First-principles data

At the r²SCAN level, Ba3PbMn3O10 in Cmc21 shows a K_0 of 91 GPa.
At the HSE06 level, GePoO4 in I41/a shows a theoretical direct gap E_g^dir of 4.47 eV.
According to Boltzmann equation in r²SCAN, ordered Na1.5Li1.5As in P-3m1 has a ratio of coherence conductivity κ_c to total lattice thermal conductivity κ_L at 300 K (BTE with the r2SCAN functional) of 16.00 %, a r2SCAN Boltzmann-transport lattice thermal conductivity anisotropy (highest/lowest direction) at 300 K of 1.45, a minimum principal component of κ_ph(300 K) from the BTE at the r²SCAN level of 1.37 W m⁻¹ K⁻¹, a mean fractional phonon linewidth at T = 300 K from r²SCAN Boltzmann transport calculations of 3.80 % and an orientationally averaged κ_lat at 300 K from r2SCAN of 1.78 W m⁻¹ K⁻¹.
According to GGA-PBEsol, Ca5Sm2Rh in Cmcm has a shear modulus G of 14 GPa and a Young's modulus of 35 GPa.
According to r²SCAN, Ca2GeO4 in Cmce has a D_calc of 4.42 g cm⁻³ and a cohesive energy of 5.48 eV/atom. As measured, Ca2GeO4 (γ, olivine type, Pnma) has a density of 3.53 g/cm³.
At the r²SCAN level, GaSiCN in P3m1 shows a shear modulus G of 154 GPa and a Young's modulus of 372 GPa.
According to GGA-PBEsol, MgPdAs in I4/mmm has a formation energy of -0.61 eV/atom.
At the r²SCAN level, Sc6OsCu5 in Immm shows a r2SCAN plasma frequency of 4.43 eV, a line resistivity at 8 nm linewidth and 300 K (square cross-section, r2SCAN) of 29.1 μΩ·cm, a phonon contribution to the resistivity at 77 K (Ziman formula, r2SCAN meta-GGA) of 4.68 μΩ·cm, a τ_Drude (300 K, r2SCAN) of 9.3 fs, a phonon-limited temperature coefficient of resistivity α (r2SCAN, 300 K) of 0.357 % per K and a resistivity anisotropy ρ_max/ρ_min (r2SCAN) of 1.68.
At the r²SCAN level, the (101) surface plane of Zn2GaTaN4 in I-4 (remark: may be polar) shows a surface energy of 1.91 J/m².
According to r²SCAN, the (01-1) surface plane of Fe3CoSi4 in P1 has a surface energy of 2.14 J/m².
At the r²SCAN level, MgTi5O8 in F-43m shows a magnetization M of 0.00 Bohr magnetons per atom.
According to r²SCAN, the (001) surface of SrLa2Mn3Sn3 in P4/nmm has a surface energy of 0.37 J/m².
At the r²SCAN+rVV10 level, BaSr3SnS5 in P1 shows a cell volume per atom of 28.1 A^3/atom.
According to r²SCAN, SmLuO2(O2) in Cm has a D_calc of 8.29 g cm⁻³ and a decomposition energy ΔE_d (compound minus competing phases) of 34 meV atom⁻¹.
According to r²SCANh, Ti3SnPo4O16 in C2 has a formation energy of -1.98 eV/atom.
At the r²SCAN+rVV10 level, LiLa3Y3Al3Te2Se12 in P3 shows a cell volume per atom of 25.7 A^3/atom.